Calculations on the (Zr<sub>Hf</sub>–Nb<sub>Hf</sub>) defect complex in monoclinic HfO<sub>2</sub> (P2<sub>1</sub>/c, monoclinic) (charge -1, spin 1, about C1 symmetry, nucleus: O with 3 Hf at 2.12 to 2.20 Å and 1 Nb at 2.25 Å, 2.25 Å from the atom with the most spin) with HSE06 yield a ¹⁷O principal hyperfine coupling constant (smallest in magnitude) of 0.23 MHz, a principal component of A(¹⁷O) with the second-largest magnitude of 1.04 MHz, a largest-magnitude principal value of the ¹⁷O hyperfine tensor of 3.74 MHz and a core-polarization contribution to the ¹⁷O isotropic hyperfine coupling constant of 0.64 MHz. With RPBE on rescaled r2SCAN geometries, we obtain for the Ni_Cu–F_Cu defect pair in Cu (Fm-3m, cubic) (108-site supercell, 3.99 Å apart, on lattice sites 3.57 Å apart, sharing no host neighbours) (remark: the same calculation in r2SCAN missed its lab check on indium's pairs in Cu and Ag) an E<sub>b</sub> (positive if bound) of -0.006 eV. Calculations on an F atom (in F5W; bonded to W; F-W 1.89 Å) of the adsorbed product of the step WF6 → WF5* + F* on bare Ir(111) (coverage 0.98 per nm²) with PBEsol ΔSCF on r2SCAN+rVV10 geometries (remark: its lab check passed, but had no case like this; the product may have lower forms; a charge-transfer final state, so the main line may lie higher) yield a F 1s core-level binding energy (CLBE, Fermi-level reference, aligned to one measured peak) of 683.29 eV. With r2SCAN+rVV10, we obtain for a gain peak (mostly the symmetric N-H stretch of weakly hydrogen-bonded NH2 bonded to Si) in the infrared difference spectrum (after less before, reacting groups only, field normal to the surface, 20 cm-1 line width) of the step N-H* + Ru(EtCp)(dmpd) → N-Ru(EtCp)* + Hdmpd (dmpd = 2,4-dimethylpentadienyl) on (0001) surface of β-Si<sub>3</sub>N<sub>4</sub> bearing 6.0 NH<sub>2</sub> and 6.0 NH per square nanometer (1.5 nm² cell) (remark: such values missed their lab check in r2SCAN+rVV10; the product may have lower forms) a harmonic vibrational frequency of 3451 cm-1. With PBE0-D3(BJ)//ωB97X-D3(BJ), we obtain for BBr<sub>3</sub> + GeH<sub>4</sub> → BHBr<sub>2</sub> + GeH<sub>3</sub>Br (gas-phase ligand exchange) (remark: not checked against measurements) an enthalpic barrier at 298 K from infinitely separated reactants along the singlet reaction path of 75.4 kJ mol⁻¹. Calculations on a W vacancy near the interface of amorphous HfO2 on monolayer WSe2 (3.2 Å into the monolayer WSe2 from interface 1, at a site bonded to 6 Se) with HSE06+D3(BJ) (remark: one site in one model; the defect moves or rebonds away from this site) yield a total spin moment in charge state +3 of 1 μB, a shortest distance between Se atoms on opposite sides of the vacancy, charge state +3 of 3.01 Å and a highest Hirshfeld atomic spin density, on Se, q = +3 of 0.50 μB. Calculations on a Zn atom (bonded to 2 C, and to F and 2 Al of the surface) of intact adsorbed ZnEt2 on AlN(0001), with three F for every four top Al atoms (coverage 1.00 per nm²) with r2SCAN ΔSCF on r2SCAN+rVV10 geometries (remark: not checked against measurements; the slab has an unscreened polarization field; at best metastable, as a reacted form is lower; a bond of the surface opens) yield a Zn 2p3/2 CLS relative to Zn with 2 C neighbors in gaseous Zn(C2H5)2 of 1.02 eV, an initial-state part of the Zn 2p3/2 shift (relative to Zn bonded to 2 C in gaseous ZnEt2) of 2.31 eV and a final-state (screening) part of the Zn 2p3/2 shift (relative to Zn bonded to 2 C in gaseous ZnEt2) of -1.29 eV. Calculations on C on Si's site near the interface of nitrided SiO2 on the polar faces of 4H-SiC (0.9 Å into the amorphous SiO2 from interface 2, the C face, (000-1), of 4H-SiC against nitrided SiO2, at a site bonded to 1 C + 3 O) with TASK (remark: one site in one model; one charge is only metastable; includes a wider rearrangement of the stack; not converged with the cell's size; the same calculation in HSE06 missed its lab check) yield an E<sub>t</sub> − E<sub>v</sub> (+2/0), 4H-SiC of -1.05 eV. With r2SCAN+rVV10//rev-vdW-DF2, we obtain for the surface reaction MoO<sub>2</sub>Br<sub>2</sub>(a) → MoO<sub>2</sub>Br(a) + Br(a) on the Si termination of Mo<sub>3</sub>Si(110) in the presence of 8.9 preadsorbed Si atoms per nm² (1.35 nm² cell) (remark: the same calculation in rev-vdW-DF2 missed its lab check on clean surfaces' barriers) a barrier height from the adsorbed reactant to the transition state of 0.26 eV, an apparent activation energy relative to the gas-phase reactant of -2.84 eV and an E<sub>TS</sub>(covered) − E<sub>TS</sub>(clean), both relative to the gas phase of 0.21 eV. With HISS, we obtain for N on O's site next to a vacancy of In in bixbyite In2O3 (Ia-3) (on the In site with 6 O neighbours at a mean 2.19 Å, net spin 0 μB at charge +2 and 1 μB at charge +1) (remark: it has rearranged away from the named sites; one charge is never the lowest (negative U)) a ΔQ in the one-dimensional configuration coordinate diagram (+2/+1) of 3.07 amu^½ Å and a max. atomic displacement, +2/+1 of 0.28 Å. Calculations on a Zn atom (bonded to 4 O; 2.91 Å from the defect) (the lower in coupling of 2 such) at an O vacancy with one H 3.6 Å away (charge -1; as H on metal; the missing O was bonded to 2 In and 1 Zn; the metals nearest to the vacant site are Zn at 1.4 Å, Ga at 1.5 Å, In at 2.4 Å, Zn at 2.9 Å and Zn at 3.5 Å) in non-crystalline InGaZnO<sub>4</sub> formed by cooling at 3 kelvin per picosecond with LAK on r2SCAN geometries (remark: such values missed their lab check; a learned potential made the glass; metals trap two of the electrons, and in HSE06 such forms are almost never as stable as charge +1) yield a nuclear quadrupole coupling constant C_Q of ⁶⁷Zn of 28.0 MHz. Calculations on H<sub>3</sub>PO<sub>4</sub>-induced splitting of Si(OH)<sub>3</sub>-OSiH<sub>3</sub> (SiO<sub>2</sub> model cluster) at its Si–O bond with H<sub>3</sub>O⁺ as co-reactant under aqueous conditions (3 further explicit waters, etchant at 1 mol/L, its parts already together, an alternative to the lowest path found, associative path) with ωB97M-V/C-PCM//B3LYP-D4 (remark: this method missed its lab check) yield a largest free energy barrier at 25 °C measured from the reactants or any preceding minimum of 87.3 kJ mol⁻¹. With ωB97X-D3(BJ), we obtain for the transition state of the gas-phase abstraction Co(acac)2 + O → Co(CH3C(O)CHC(CH2)O)(acac) + OH (quartet path; acac: acetylacetonate) an interatomic distance R(C-H) of the cleaving bond of 1.32 Å, a Mayer bond order for the C-H bond being cleaved of 0.55, an O···H separation in the nascent bond of 1.25 Å and a Mayer bond index for the forming O-H bond of 0.43. With rev-vdW-DF2, we obtain for SiH<sub>2</sub>F* dissociation to SiHF* + H* over Si-terminated HfSi(210) (lattice constants b < c < a) (remark: not checked against measurements) a ΔE<sub>rxn</sub> (species adsorbed separately) of 0.11 eV. Calculations on the reaction Si<sub>3</sub>H<sub>8</sub>* → SiH<sub>3</sub>SiH<sub>2</sub>SiH<sub>2</sub>* + H* on Ru/Si-terminated CsCl-type RuSi(110) precovered with 7.2 Cl per nm² (0.97 nm² cell) with harmonic transition-state theory on r2SCAN+rVV10//rev-vdW-DF2 (remark: the same calculation in rev-vdW-DF2 missed its lab check on clean surfaces' barriers; the surface itself rearranges; the layer rearranges into a higher form than its reference, and a lower one may exist; the barrier may be too high, as the path starts above the reactants' lowest state; the saddle has no imaginary mode on a rigid slab; the saddle is mainly another motion than the bond's breaking) yield a 300 °C reverse rate constant per site at unit coverages, log10(k/s⁻¹) of 11.7. With rev-vdW-DF2 on r2SCAN+rVV10 geometries, we obtain for the reaction Si-O + HBr → Si-Br + H-O of one molecule with one Si-O bond in a-Hf<sub>2</sub>Si<sub>2</sub>O<sub>5</sub>N<sub>2</sub> (at one 1.6 Å bond picked for a low transition state and for a low product, with the attacked Si bonded to 3 O and 1 N, and the leaving O to 1 Si and 1 Hf at an angle of 137° to the bond) (remark: barely checked against measurements; a learned potential made the glass; other bonds change too; probably about 0.2 eV too low, to judge by coupled cluster on molecules; the search is unsure in glasses with a metal; the highest of 2 saddles; includes the molecule's move from another atom, where it may react more easily; the attacked bond doesn't fully break) an activation barrier ΔE‡ referenced to the molecule's most stable precursor state at the bond of 0.45 eV. With optB88-vdW//rev-vdW-DF2, we obtain for the reaction HCOOH* → COOH* + H* on Rh(211) precovered with 1.7 hfac per nm² (1.78 nm² cell, hfac: hexafluoroacetylacetonate) (remark: the same calculation in rev-vdW-DF2 missed its lab check on clean surfaces' barriers; the layer has a lower arrangement that the search missed; the search may have missed a lower arrangement of the layer; the saddle is mainly another motion than the bond's breaking) a barrier height from the adsorbed reactant to the transition state of 0.54 eV and an E<sub>TS</sub> − E(separately adsorbed products) of 1.10 eV. Calculations on the gas-phase ion-pair formation e⁻ + ScCl3(thf) → ScCl3⁻ + THF⁺ + e⁻ (thf: tetrahydrofuran) with r2SCAN-D4//ωB97X-D3(BJ) (remark: not checked against measurements) yield a thermochemical reaction threshold ΔE(0 K) of 8.73 eV. Calculations on an O atom (bonded to 3 Ga; 3.18 Å from the defect) at an O vacancy (charge 0; the missing O was bonded to 2 In and 1 Ga; nearest metals Ga at 1.4 Å, In at 2.1 Å, In at 2.5 Å, Ga at 2.9 Å and Ga at 3.3 Å) in a-InGaO (In:Ga = 1:2) with HSE06 on r2SCAN geometries (remark: such values missed their lab check; a learned potential made the glass) yield a ¹⁷O C_Q of 6.01 MHz. Calculations on the elementary step CH<sub>3</sub>CH(CH<sub>3</sub>)OH* → CH<sub>3</sub>C(CH<sub>3</sub>)OH* + H* over Mo(110) in the presence of 1.7 adsorbed PhEt molecules per nm² (1.75 nm² cell, PhEt: ethylbenzene) with harmonic transition-state theory on rev-vdW-DF2 (remark: this method missed its lab check on clean surfaces' barriers; the search may have missed a lower arrangement of the layer; may be too fast, as any rise to the separated fragments isn't counted) yield a 200 °C forward rate constant, log10(k/s⁻¹) of 4.0, a 300 °C forward rate constant, log10(k/s⁻¹) of 5.6 and a 400 °C forward rate constant, log10(k/s⁻¹) of 6.7. With RPBE//r2SCAN+rVV10, we obtain for the etch step (*Ge)(*GeF)GeF2 + HF(g) → (*GeF)GeF3 + *GeH (HF breaking the Ge-Ge back bond; once the site has reacted with 1 F2) on Ge(110), with one F on each top Ge atom (1.36 nm² cell) (remark: not checked against measurements) a binding energy of the reactant to the surface (negative if bound) of -0.07 eV, a reaction energy from separated reactants to product of -0.08 eV and a net energy change from non-interacting reactants to product at the preferred site among those tested of -0.69 eV. With optB88-vdW//rev-vdW-DF2, we obtain for the reaction Ru(EtCp)(dmpd)* → Ru(EtCp)* + dmpd* on Ru(10-15) precovered with 1.2 (EtCp) per nm² (1.69 nm² cell, dmpd: 2,4-dimethylpentadienyl) (remark: the same calculation in rev-vdW-DF2 missed its lab check on clean surfaces' barriers; the clean surface was searched harder than the layer) an E<sub>TS</sub>(covered) − E<sub>TS</sub>(clean), both relative to the gas phase of 0.21 eV. Calculations on Ru<sub>Zr</sub> in monoclinic O<sub>2</sub>Zr (charge +1, spin 3/2, about C1 symmetry, nucleus: Zr with 7 O at 2.05 to 2.33 Å, 3.37 Å from the atom with the most spin) with DD-PBE0 on HSE06 geometries (remark: hardly checked against measurements for such a metal; the isotropic part lacks core polarization) yield a ⁹¹Zr dipolar hyperfine term T (A∥ = a<sub>iso</sub> + 2T) of -0.65 MHz. Calculations on a bilayer of GaSe-type GaInSe2 (Se-In-Ga-Se from the bottom) on ZrSe2 in AbC AbbA stacking (sites lettered from the bottom, anions in capitals, strained to a common lattice) with optB86b-vdW (remark: not checked against measurements) yield a VB edge position relative to E<sub>vac</sub> on the upper side of -5.551 eV and an E<sub>C</sub> − E<sub>vac</sub>,top of -4.967 eV. Calculations on the gas-phase dissociation Co(C2Me2)(CO)2(NO) → Co(CO)2(NO) + MeC≡CMe (C2Me2: 2-butyne) with B2GP-PLYP-D3(BJ)//ωB97X-D3(BJ) (remark: not checked against measurements) yield a bond dissociation energy (BDE) at 0 K of 1.15 eV. Calculations on the (Cl<sub>O</sub>–Ca<sub>Ga</sub>) defect complex in beta-Ga<sub>2</sub>O<sub>3</sub> (charge +1, spin 1/2, on the O site with 3 Ga at a mean 1.91 Å and the Ga site with 6 O at a mean 2.00 Å, about C1 symmetry, nucleus: Ga with 4 O at 1.81 to 1.91 Å, 1.91 Å from the atom with the most spin) with HSE06 (remark: the isotropic part lacks core polarization) yield an isotropic hf interaction constant a of ⁶⁹Ga of -80.4 MHz and an anisotropic part (A∥ − a<sub>iso</sub>)/2 of the ⁶⁹Ga hyperfine interaction of 2.18 MHz. With HSE06-D3(BJ)//r2SCAN+rVV10, we obtain for the reaction Hf* + F* + H2(g) → HfH* + HF(g) at a top Hf atom (originally bonded to 6 F) on amorphous HfOF<sub>2</sub> (1.39 nm² cell) (remark: not checked against measurements; one site of one small amorphous model) a reaction energy of the ligand uptake step of 1.98 eV. Calculations on randomly placed Nb atoms on W sites in W (Im-3m) (25.0 per 100 lattice sites) with r2SCAN on PBEsol geometries yield an electronic density of states at the Fermi energy, N(E<sub>F</sub>) of 0.39 states/(eV atom). Calculations on Au<sub>Zn</sub> in wurtzite OZn (net spin 0 μB at charge +1 and 1 μB at charge 0) with r2SCAN (remark: one vibration describes it poorly; from an extrapolated curve; such barriers missed their lab check, and real ones can be far lower) yield a hole capture barrier E<sub>b</sub> (classical, CCD, initial charge state q = 0) of 0.19 eV. With r2SCAN with a full core hole, we obtain for an O atom (neighbours Zn at 1.83 Å (which has 3 O), Zn at 1.96 Å (4 O), Zn at 2.02 Å (4 O), In at 2.40 Å (6 O); 2.82 Å from the defect) at an O vacancy (charge +2; the missing O was bonded to 1 Ga and 3 Zn; nearest metals Zn at 2.2 Å, Ga at 2.2 Å, Zn at 2.2 Å, Zn at 2.6 Å and Ga at 3.2 Å) in amorphous InGaZnO_x (In/Ga/Zn molar ratio 2/1/3) (1 eV broadening, energy scale calibrated to ZnO's measured peak) (remark: not checked against measurements; a learned potential made the glass; includes a lasting rearrangement of the glass) an O K-edge absorption cross section at the 1st of 5 peaks of 0.95 Mb, a maximum cross-section σ<sub>max</sub> of O K-edge absorption peak 2 of 5 of 0.87 Mb, a peak absorption cross section σ<sub>peak</sub> at the oxygen K edge (3rd peak out of 5) of 0.53 Mb, a σ<sub>peak</sub> (O K-edge, peak 4 of 5) of 0.39 Mb and a σ<sub>peak</sub> (O K-edge, peak 5 of 5) of 0.45 Mb. Calculations on the O-site F dopant in amorphous InGaZnO (In/Ga/Zn = 1/3/6) with DD-PBE0 (remark: a learned potential made the glass; not checked against measurements; some of the neutral vacancies are shallow in r2SCAN, and may ionise in a larger cell) yield a standard deviation over sites of the Fermi level, counted upwards from the conduction band minimum, at which the ion takes two electrons and parts into a neutral O vacancy and a distant ion (charge +1) of 0.24 eV. With r2SCAN+rVV10, we obtain for the reaction F* + H* → HF(g) (recombinative desorption) at two neighbouring top atoms (C-F and C-H) on diamond(111) otherwise covered with H (0.88 nm² cell) (remark: its k-points omit Γ, so the gap may be too wide) a highest occupied orbital energy E<sub>HOMO</sub> of the unreacted slab (vacuum level at zero) of -4.31 eV and a pre-reaction slab LUMO (vs. vacuum) of -0.90 eV.